First-principles data

| Formula | Space group | Method | Remark | Result | experiment |
|---|---|---|---|---|---|
| Zr2AlN MAX phase | - | r2SCAN meta-GGA | - | permittivity at 633 nm (ε1) 6.2; permittivity at 633 nm (ε2) 17 | - |
| tetragonal Cu3Ag | P4/nmm, No. 129 | r2SCAN meta-GGA | metallic, and in good metals electrons carry most of the heat | electronic thermal conductivity by Wiedemann Franz at 300 K 290 W/(m K); bulk over shear modulus 5.01; longitudinal sound speed 4.30 km/s; transverse sound speed 1.71 km/s; mean sound speed 1.93 km/s; Debye temperature 245 K; minimum lattice thermal conductivity 0.78 W/(m K) | - |
| monoclinic LiRh(SO4)2 | C2/m, No. 12 | r2SCAN meta-GGA | - | volume 11.0 Å³ per atom | - |
| orthorhombic AgScSbS4 | Imma, No. 74 | r2SCAN meta-GGA | - | bulk modulus 68 GPa | - |
| triclinic C13H10ClFO3S2 | P-1, No. 2 | r2SCAN+SOC | - | valence spin splitting 0.00 meV; valence spin splitting coefficient α 0.00 eV Å; conduction spin splitting 0.00 meV; conduction spin splitting coefficient α 0.00 eV Å | - |
| tetragonal Yb5Sn3 | I4/mcm, No. 140 | r2SCAN meta-GGA | - | states at the Fermi level per eV per atom of its element (Yb 5d) 0.23; states at the Fermi level per eV per atom of its element (Yb 4f) 2.34; states at the Fermi level per eV per atom of its element (Sn 5s) 0.006; states at the Fermi level per eV per atom of its element (Sn 5p) 0.20 | - |
| HfNbMn4 | F-43m | r2SCAN meta-GGA | - | quadrupole coupling size (Nb) 35.0 MHz; highest NQR line (Nb) 5.62 MHz; field gradient Vzz (Mn) -1.21 ×10²¹ V/m²; field gradient's asymmetry (Mn) 0.07; quadrupole coupling size (Mn) 9.63 MHz; highest NQR line (Mn) 2.89 MHz | - |
| monoclinic indium orthovanadate | C2/m, No. 12 | r2SCAN meta-GGA | - | bulk modulus 131 GPa | InVO4 (CrVO4-type, Cmcm): bulk modulus 69 GPa |
| trigonal Rb2HoYO4 | P-3m1, No. 164 | HSE06 hybrid DFT | 4f levels left out | calculated least direct gap 5.36 eV | - |
| triclinic C16H10CdCl2N10S2 | P-1, No. 2 | r2SCAN+rVV10 | - | calculated band gap 2.86 eV | - |
| monoclinic PbAuCl6 | C2/m, No. 12 | r2SCAN+rVV10 | - | volume 26.6 Å³ per atom | - |
| Mn5Fe | C2/m | r2SCAN meta-GGA | - | bulk modulus 90 GPa | - |